{"compound": "monoclinic Sr4PI5", "space_group": "C2/m", "method": "r2SCAN+rVV10 shifted to the HSE06 gap", "direct absorption edge (α = 1 μm⁻¹) [eV]": 2.82, "calculated optical absorption onset relative to Eg [eV]": 0.06, "direct absorption edge (α = 10 μm⁻¹) [eV]": 3.39, "absorption coefficient at 589 nm from direct transitions [per μm]": 0.00, "theoretical maximum power conversion efficiency of a 0.5 μm thick solar cell from direct absorption [%]": 6.5}